4H-carborundum, C-on-Si antisite complexed with a F-for-C substitution (C(Si)–F(C)), 4H polytype, charge state -1, point group Cs by r²SCAN → interatomic distance d_C–C from the defect C, averaged over 3 adjacent C atoms 1.614 Å, length of the defect's F-Si bond 1.613 Å, net spin magnetic moment 0 Bohr magnetons